Calculated properties

r2SCAN run on cubic indium(III) phosphide (F-43m, #216), carbon incorporated on the phosphorus sublattice neighboring carbon incorporated on the phosphorus sublattice, charge +2, Cs symmetry, local vibrational mode: the highest of 5, mainly a stretch of C-C finished: harmonic vibrational frequency shift on substituting ¹³C for both ¹²C atoms of the defect = -73.2 cm-1
HSE06 run on an O vacancy near the interface of Al2O3 on As-terminated In0.5Ga0.5As(001), 1.3 Å into the amorphous Al2O3 from interface 2, the lower As-terminated (001) face of In0.5Ga0.5As against Al2O3, at a site bonded to 3 Al (remark: one site in one model; this method missed its lab check) finished: isotropic Al-27 hyperfine coupling constant of the atom with the largest spin density, charge state +1 = 404.7 MHz
LAK on r2SCAN geometries run on amorphous In-Zn-O with In:Zn = 2:1, Zn atom (neighbours O at 1.94, 1.94, 1.97 and 1.99 Å; nearest metal Zn at 2.94 Å; 3.94 Å from the defect) at an O vacancy (charge +2; the missing O was bonded to 4 In; nearest metals In at 2.4 Å, In at 2.4 Å, In at 2.7 Å, In at 2.9 Å and Zn at 3.6 Å) (remark: such values missed their lab check; a learned potential made the glass) finished: zinc-67 quadrupolar coupling C_Q = 22.0 MHz, η (EFG) = 0.57
HSE06 run on wurtzite gallium(III) nitride (P63mc, #186), calcium incorporated on the gallium sublattice neighboring lithium in an interstitial position, charge +1, spin 1/2, about Cs symmetry, nucleus: Ga with 4 N at 1.91 to 2.00 Å, 2.0 Å from the atom with the most spin finished: e²qQ/h for ⁶⁹Ga = 29.8 MHz, quadrupole asymmetry parameter = 0.54, spin-up minus spin-down electron count in the atom's Voronoi cell = -0.005 electrons, PAW-sphere s spin population of the atom = -0.004 electrons, net p-electron spin within the atom's projector augmented-wave sphere = -0.011 electrons, d contribution to the site's PAW-sphere spin magnetisation = 0.008 electrons
HSE06 run on corundum (aluminum oxide), cobalt in an interstitial position, charge +2, spin 3/2, about Ci symmetry, nucleus: Al with 6 O at 1.83 to 2.01 Å, 3.69 Å from the atom with the most spin, mean of 2 alike (remark: the sign means little, as η is near 1) finished: aluminum-27 nuclear quadrupole coupling eQV_zz/h = 2.55 MHz, quadrupole asymmetry parameter = 0.90
RPBE//rev-vdW-DF2 run on reaction Ni(Me-amd)2* → Ni(Me-amd)* + Me-amd* on Ni/Si-terminated NiSi(111) precovered with 7.8 Ni per nm², 1.54 nm² cell, Me-amd: N,N'-dimethylacetamidinate (remark: the surface itself rearranges; the saddle has no imaginary mode on a rigid slab) finished: barrier height from the adsorbed reactant to the transition state = 0.77 eV
PBEsol run on perovskite SrZrO3:N,F (1 N_O + 1 F_O per 8 f.u.), lowest arrangement found, stress-free, space group P1, pseudocubic axes a ≤ b ≤ c, single domain at 0 K and fixed strain (remark: not checked against measurements; the cell is polar, so this may be a frozen ferroelectric's response) finished: ΔD/(ε0 ΔE) along a between E = ±1 MV/cm = 36.4, P(1 MV/cm) − P(0) along a in the stiffer sense = 3.12 μC cm⁻², a-axis stored energy density U at 1 MV/cm for the stiffer polarity = 1.55 J/cm³, P(1 MV/cm) − P(0) along a in the softer sense = 3.15 μC cm⁻², Wst (1 MV/cm, E ∥ a, softer sense) = 1.57 J/cm³
LAK on r2SCAN geometries run on amorphous Ga-Zn-O with Ga:Zn = 5:1, O atom (bonded to 2 Ga and 1 Zn; 3.53 Å from the defect) at interstitial H (charge +1; as a hydroxyl; nearest metals Ga at 2.5 Å, Ga at 2.5 Å, Ga at 2.8 Å, Zn at 3.1 Å and Zn at 3.3 Å) (remark: such values missed their lab check; a learned potential made the glass) finished: ¹⁷O quadrupolar coupling constant C_Q = 4.76 MHz
harmonic transition-state theory on r2SCAN+rVV10//rev-vdW-DF2 run on reaction Cu(dmap)2* → Cu(CH3N(CH3)CH2C(CH3)O)(dmap)* + H* on Al-terminated θ-CuAl2(001) precovered with 16.4 H per nm², 1.83 nm² cell, dmap: 1-dimethylamino-2-propoxide (remark: the same calculation in rev-vdW-DF2 missed its lab check on clean surfaces' barriers; the surface itself rearranges; a bond is so stretched that an adsorbate may be little more than its pieces; the layer rearranges into a higher form than its reference, and a lower one may exist; an adsorbed state may be short-lived; it may split as it lands; the saddle has no imaginary mode on a rigid slab; may include a further rebuilding of the surface; may be too fast, as any rise to the separated fragments isn't counted) finished: log10 of the forward rate constant in s⁻¹ at 200 °C = -7.3, log10 of the forward rate constant in s⁻¹ at 300 °C = -3.8, log10 of the forward rate constant in s⁻¹ at 400 °C = -1.3
harmonic transition-state theory on optB88-vdW//rev-vdW-DF2 run on Ti(CH2)* → Ti* + CH2* step on silicon/titanium-terminated Ti5Si3(0001) (remark: the same calculation in rev-vdW-DF2 missed its lab check on barriers; the program warned about an electronic state; the saddle has no imaginary mode on a rigid slab) finished: log10 of the forward rate constant in s⁻¹ at 200 °C = 12.4, log10 of the forward rate constant in s⁻¹ at 300 °C = 12.4, log10 of the forward rate constant in s⁻¹ at 400 °C = 12.5, log10(k_rev/s⁻¹) at 300 °C, per site at unit coverages = 9.7
detailed balance with unit sticking on r2SCAN+rVV10//rev-vdW-DF2 run on CH3NH2 adsorbed on Al/Ru-terminated RuAl(110) (remark: the same calculation in rev-vdW-DF2 missed its lab check on binding energies; the slab's lower magnetic state isn't used) finished: log10 of the desorption rate constant in s⁻¹ at 200 °C = 3.1, log10 of the desorption rate constant in s⁻¹ at 300 °C = 5.4, log10 of the desorption rate constant in s⁻¹ at 400 °C = 7.0
r2SCAN+rVV10 run on pristine p(2×2)-reconstructed Ge(100) with buckled dimers, C atom (bonded to 3 H and N; one of 3 alike) of intact adsorbed NMe3, coverage 0.78 per nm² finished: r(C-H) = 1.09 Å, r(C-N) = 1.48 Å, height h above the top non-H atom of the adsorbate-free slab = 2.2 Å
r2SCAN run on amorphous In-Ga-Zn oxide (In:Ga:Zn = 4:1:1), In atom (bonded to 6 O; 3.94 Å from the defect) at interstitial H (charge -1; as H on metal; nearest metals Ga at 1.6 Å, In at 2.8 Å, In at 3.1 Å, In at 3.3 Å and Ga at 3.3 Å) (remark: such values missed their lab check, which had only other elements; a learned potential made the glass; usually not the lowest form at this charge) finished: ¹¹⁵In C_Q = -161 MHz, η (EFG) = 0.88
r2SCAN run on purple gold (Fm-3m, #225), unsupported (111) film with a thickness of 1.04 nm, made, 9 atomic layers, both faces Al-terminated and cut 0.87 Å above the next Au layer finished: N(EF) = 0.503 states/(eV atom)
PBEsol run on niobium metal (Im-3m, #229), Hf_Nb at the 1/2⟨111⟩ edge dislocation, Burgers vector 1/2⟨111⟩, line along ⟨112⟩, glide plane (110), one defect per 8.0 Å of line finished: shortest interatomic distance to Hf at the core = 2.86 Å, net charge of Hf at the dislocation core from Löwdin population analysis = 0.04 e, separation between the most favourable binding site and the centre of the dislocation core = 1.8 Å, excess Voronoi volume of its most stable site in the clean dislocation core = 12.2 %
RPBE//rev-vdW-DF2 run on the reaction HCOOH* → HCO* + OH* on Ir(111) precovered with 7.8 CO per nm², 1.03 nm² cell (remark: the layer rearranges into a higher form than its reference, and a lower one may exist; the reactant is unbound in this method, so this means little) finished: barrier height from the adsorbed reactant to the transition state = 0.98 eV
optB88-vdW//rev-vdW-DF2 run on decomposition of Co(CH2CHCH2)(CO)3* to Co(CH2CHCH)(CO)3* + H* over Co/Si-terminated CoSi(100) in the presence of coadsorbed CH2CHCH2 (2.6 nm⁻²), 1.56 nm² cell (remark: the same calculation in rev-vdW-DF2 missed its lab check on clean surfaces' barriers; any barrier to entering the layer is left out) finished: apparent activation energy relative to the gas-phase reactant = -0.87 eV
r2SCAN+rVV10//rev-vdW-DF2 run on atomic Ni adlayer on Al-terminated NiAl(100), 1.0 nm² cell (remark: not checked against measurements; may include the slab's own magnetism) finished: E_form per adsorbate (mean, 1.0 nm⁻², μ_Ni = bulk Ni) = -0.05 eV, E_form per adsorbate (mean, 10.0 nm⁻², μ_Ni = bulk Ni) = -0.17 eV, E_form per adsorbate (mean, 12.1 nm⁻², μ_Ni = bulk Ni) = -0.17 eV, E_form per adsorbate (mean, 23.1 nm⁻², μ_Ni = bulk Ni) = 0.04 eV
PBEsol on r2SCAN geometries run on iridium dioxide (P42/mnm, #136), La solute, rich limits set by the pure elements or spontaneous vacancies, ignoring other compounds (remark: the same calculation in r2SCAN missed its lab check; this route is in doubt) finished: Ir-rich equilibrium activation enthalpy of diffusion via V_Ir, with its most stable site as the zero of energy = 6.46 eV, Q (V_Ir mechanism, equilibrium, O-rich, from the most stable site) = 3.81 eV
HSE06-D3(BJ)//r2SCAN+rVV10 run on amorphous Si3N4 functionalized with NH2 (4.3/nm²) and NH (4.3/nm²), etch step (*N)Si(OH)3 + H2O(g) → *NH + Si(OH)4(g) (H2O breaking the last Si-N back bond, with a neighbouring group of the surface as the proton's relay; once the site has reacted with 2 H2O), at the Si that starts bonded to O at 1.63, O at 1.64, O at 1.64 and N at 1.71 Å, whose 1.71 Å bond breaks, 1.16 nm² cell (remark: not checked against measurements; its edge-sharing tetrahedra may be unusually reactive; one patch of a glass that a learned potential made; one site of one small amorphous model; the surface is metastable, as it has a lower form) finished: reaction energy from separated reactants to separated products = 0.91 eV, relative energy of the adsorbed product state (separated reactants = 0) = -0.30 eV
r2SCAN+rVV10 on rev-vdW-DF2 geometries run on bare rutile TiO2(110), ordered monolayer of the thiol C7H8S (R-SH → RS* + H*, R = benzyl, H* on a surface anion), 2.61 molecules per nm², 1 per cell (remark: this kind of calculation missed its lab check; sensitive to the slab's thickness; such changes were mostly too negative) finished: work function shift ΔΦ on coating (vacuum-level step, excluding band bending) = -0.52 eV
HSE06 run on α-quartz silicon dioxide (P3221, #154), magnesium incorporated on the silicon sublattice neighboring sodium in an interstitial position, in its lowest form at each charge (remark: the supercell may bias an open shell's anisotropy; depends on the cell's size; not checked against measurements) finished: formation energy change ΔE_form of the defect in charge state 0 for a -1.5% hydrostatic change in cell volume = 113 meV, formation energy change ΔE_form of the defect in charge state 0 for a +1.5% hydrostatic change in cell volume = -109 meV, change in defect formation energy at -2% biaxial strain in the (001) plane for charge state 0 = 335 meV, change in defect formation energy at +2% biaxial strain in the (001) plane for charge state 0 = -323 meV, ΔE_form (-1% strain, uniaxial stress ∥ [100], q = 0, most stable orientation) = 40 meV, ΔE_form (+1% strain, uniaxial stress ∥ [100], q = 0, most stable orientation) = -137 meV
ωB97M-V/SMD//B3LYP-D4 with no outer waters run on ligand exchange [Sn(C3H2O4)(OH)2(H2O)2] + C3H4O4 → [Sn(C3H2O4)2(H2O)2] + 2 H2O in water, ligand, in any protonation state: malonate (remark: not checked against measurements, and ωB97M-V/SMD's mean absolute error on binding constants is 9.3 log units) finished: base-10 logarithm of the equilibrium constant at 25 °C = 1.0, standard Gibbs free energy of reaction at 25 °C = -5.8 kJ/mol
DD-PBE0 on HSE06 geometries run on 4H-SiC (P63mc), Mg on Si's site next to P on Si's site, 4H polytype, charge 0, spin 1/2, on the quasi-cubic site of Si and the quasi-cubic site of Si, about C1 symmetry, nucleus: Si with 4 C at 1.85 to 1.89 Å, 1.85 Å from the atom with the most spin finished: spin-up minus spin-down electron count in the atom's Voronoi cell = 0.002 electrons